Q: What does PET-OMat-S (machine-learned potential) give for Sr2AgAuBi2 [#115] (uniaxial strain ε = +2% along [100])?
A: The ΔE vs. the undeformed cell is 1.864 meV atom⁻¹ and the applied uniaxial stress (σ > 0 for tension) is 0.917 GPa.

Q: What does Stillinger-Weber (force field) give for HgZn3S3Te [R3m] (+0.8% biaxial strain in the (0001) plane)?
A: The ΔE vs. the undeformed cell is 1.039 meV atom⁻¹ and the mean in-plane stress σ∥ (positive = tensile) is 0.948 GPa.

Q: What does SevenNet-l3i5 (machine-learned potential) give for MoWSi4 [#129] (+1% biaxial strain parallel to (001))?
A: The ΔE vs. the undeformed cell is 3.852 meV atom⁻¹ and the mean in-plane stress σ∥ (positive = tensile) is 4.448 GPa.

Task: estimate the MACE-MPA-0 (machine-learned potential) result for Li3Ag2Cu [#38] (-3% biaxial (001) strain at constant perpendicular cell length).
Answer: ΔE vs. the undeformed cell 9.226 meV atom⁻¹ and mean in-plane stress σ∥ (positive = tensile) -3.400 GPa

Task: estimate the MACE-MPA-0 (machine-learned potential) result for LaBiO4 [#15] (uniaxial strain ε = +1% along [010]).
Answer: ΔE vs. the undeformed cell 0.524 meV atom⁻¹ and applied uniaxial stress (σ > 0 for tension) 1.082 GPa

Q: What does DFT-PBEsol give for hcp Al [P63/mmc] (-1.6% uniaxial strain along [0001]) (remark: doubtful: the k-mesh, or the interpolation on it, may be too coarse)?
A: The ΔE vs. the undeformed cell is 2.607 meV atom⁻¹ and the applied uniaxial stress (σ > 0 for tension) is -2.980 GPa.

Q: What does MACE-MPA-0 (machine-learned potential) give for A15 Nb3Ir (+2.4% biaxial strain parallel to (111))?
A: The ΔE vs. the undeformed cell is 18.55 meV atom⁻¹ and the mean in-plane stress σ∥ (positive = tensile) is 6.993 GPa.

Task: estimate the DFT-PBEsol result for Pb5SnSe6 [#164] (ε = +3% along [0001], all other strain components zero).
Answer: ΔE vs. the undeformed cell 5.635 meV atom⁻¹ and applied uniaxial stress (σ > 0 for tension) 2.229 GPa

Task: estimate the SevenNet-0 (machine-learned potential) result for Mo6Co7 mu phase (ε = +2.4% along [0001], all other strain components zero).
Answer: ΔE vs. the undeformed cell 8.077 meV atom⁻¹ and applied uniaxial stress (σ > 0 for tension) 8.022 GPa

Task: estimate the PET-OMat-S (machine-learned potential) result for CsRbK2Pt2Te4 [#5] (+1% biaxial (010) strain at constant perpendicular cell length).
Answer: ΔE vs. the undeformed cell 1.419 meV atom⁻¹ and mean in-plane stress σ∥ (positive = tensile) 0.622 GPa

Q: What does PET-OMat-S+D3(BJ) (machine-learned potential) give for KAuCdS2 [P2/c] (+0.5% uniaxial strain along [100])?
A: The ΔE vs. the undeformed cell is 0.046 meV atom⁻¹ and the applied uniaxial stress (σ > 0 for tension) is 0.116 GPa.

Q: What does DFT-PBEsol give for InAl3PAs3 [#25] (uniaxial strain ε = -1.6% along [001])?
A: The ΔE vs. the undeformed cell is 1.185 meV atom⁻¹ and the applied uniaxial stress (σ > 0 for tension) is -0.984 GPa.

Task: estimate the SevenNet-l3i5 (machine-learned potential) result for ScInAlN3 [#156] (uniaxial strain ε = +1.2% along [0001]).
Answer: ΔE vs. the undeformed cell 0.827 meV atom⁻¹ and applied uniaxial stress (σ > 0 for tension) 1.624 GPa

Task: estimate the vdW-DF-C09 result for KNbO3 [#221] (uniaxial strain ε = +3% along [001]).
Answer: ΔE vs. the undeformed cell 12.84 meV atom⁻¹ and applied uniaxial stress (σ > 0 for tension) 10.43 GPa

Task: estimate the PET-OMat-S (machine-learned potential) result for WMo4Si3 [#140] ([100]–[001] shear strain: +0.75%).
Answer: ΔE vs. the undeformed cell 0.249 meV atom⁻¹ and stress in shear 0.738 GPa

Task: estimate the PET-OMat-S+D3(BJ) (machine-learned potential) result for C2H2N4O12 [P21/c] (-1.2% biaxial strain in the (010) plane).
Answer: ΔE vs. the undeformed cell 0.202 meV atom⁻¹ and mean in-plane stress σ∥ (positive = tensile) -0.214 GPa

Task: estimate the MACE-MPA-0 (machine-learned potential) result for TiPdGe [#62] (-1% biaxial strain parallel to (100)).
Answer: ΔE vs. the undeformed cell 2.353 meV atom⁻¹ and mean in-plane stress σ∥ (positive = tensile) -2.438 GPa

Task: estimate the SevenNet-l3i5 (machine-learned potential) result for rhombohedral Cr2Se3 [#148] (-3% biaxial strain parallel to (0001)).
Answer: ΔE vs. the undeformed cell 12.22 meV atom⁻¹ and mean in-plane stress σ∥ (positive = tensile) -3.233 GPa

Q: What does GFN1-xTB (tight binding) give for Pb5ZnSe6 [C2/m] (+1% uniaxial strain along [001])?
A: The ΔE vs. the undeformed cell is 0.317 meV atom⁻¹ and the applied uniaxial stress (σ > 0 for tension) is 0.113 GPa.

Task: estimate the DFT-r2SCAN result for Ga4Al2PSb5 [#156] (uniaxial strain ε = +1.5% along [1-100]).
Answer: ΔE vs. the undeformed cell 1.808 meV atom⁻¹ and applied uniaxial stress (σ > 0 for tension) 1.434 GPa

Task: estimate the DFT-r2SCAN result for Pb3CdSe4 [#123] (+2% biaxial (100) strain at constant perpendicular cell length).
Answer: ΔE vs. the undeformed cell 7.756 meV atom⁻¹ and mean in-plane stress σ∥ (positive = tensile) 2.217 GPa

Q: What does DFT-PBEsol give for RuRhCo6 [#25] (-1% biaxial strain parallel to (001)) (remark: doubtful)?
A: The ΔE vs. the undeformed cell is 3.467 meV atom⁻¹.

Task: estimate the rev-vdW-DF2 result for Pt3S2Se2Te2 [P3m1] (+3% uniaxial strain along [11-20], other dimensions held).
Answer: ΔE vs. the undeformed cell 9.420 meV atom⁻¹ and applied uniaxial stress (σ > 0 for tension) 4.725 GPa

Q: What does CHGNet 0.3.0 (machine-learned potential) give for Ti2PtCuAl2 [#187] (uniaxial strain ε = -0.8% along [1-100])?
A: The ΔE vs. the undeformed cell is 0.223 meV atom⁻¹ and the applied uniaxial stress (σ > 0 for tension) is -0.556 GPa.

Task: estimate the PET-OMAD-S (machine-learned potential) result for Ga2Al5P4As3 [#160] (+1.5% biaxial strain parallel to (10-10)).
Answer: ΔE vs. the undeformed cell 4.185 meV atom⁻¹ and mean in-plane stress σ∥ (positive = tensile) 2.097 GPa

Q: What does Tersoff (force field) give for 87R-SiC [R3m] (+1.5% uniaxial strain along [1-100], other dimensions held)?
A: The ΔE vs. the undeformed cell is 3.460 meV atom⁻¹ and the applied uniaxial stress (σ > 0 for tension) is 7.085 GPa.

Q: What does PET-OMAD-S (machine-learned potential) give for post-perovskite MgGeO3 [#63] (-2% biaxial strain parallel to (100))?
A: The ΔE vs. the undeformed cell is 10.78 meV atom⁻¹ and the mean in-plane stress σ∥ (positive = tensile) is -10.01 GPa.

Q: What does MACE-MPA-0+D3(BJ) (machine-learned potential) give for SrBi2O4 [#12] (-2% biaxial strain parallel to (100))?
A: The ΔE vs. the undeformed cell is 4.002 meV atom⁻¹ and the mean in-plane stress σ∥ (positive = tensile) is -1.781 GPa.

Task: estimate the MACE-MPA-0+D3(BJ) (machine-learned potential) result for In3AlAs2Sb2 [#115] (ε = +3.6% along [100], all other strain components zero).
Answer: ΔE vs. the undeformed cell 10.27 meV atom⁻¹ and applied uniaxial stress (σ > 0 for tension) 3.010 GPa

Task: estimate the PET-MAD-S 1.6 (machine-learned potential) result for AgCdAlTe3 [Cm] (+1.6% biaxial strain in the (001) plane).
Answer: ΔE vs. the undeformed cell 2.743 meV atom⁻¹ and mean in-plane stress σ∥ (positive = tensile) 0.831 GPa

Q: What does DFT-HSE06 give for Sb2Te3 [#167] (uniaxial strain ε = +1% along [1-100])?
A: The ΔE vs. the undeformed cell is -4.547 meV atom⁻¹ and the applied uniaxial stress (σ > 0 for tension) is -0.294 GPa.

Task: estimate the EAM (force field) result for W2Co3Ni3 [R32] (+2.25% biaxial strain in the (0001) plane).
Answer: ΔE vs. the undeformed cell 10.69 meV atom⁻¹ and mean in-plane stress σ∥ (positive = tensile) 5.919 GPa